Computed values

Ba2DySbO6 in Fm-3m, F on O's site, in the growth that favours it most; r2SCAN with HSE06 band edges; defect formation energy of the +1 charge state for EF at the valence band edge -1.99 eV; defect formation energy of the 0 charge state for EF at the valence band edge 2.54 eV; defect formation energy of the -1 charge state for EF at the valence band edge 6.35 eV
C10H14Cd2Cl4CuN4O8 in P-1, #2; r2SCAN+rVV10; layer-to-layer distance in the crystal 5.44 Å; distance of closest approach between atoms of different layers 1.80 Å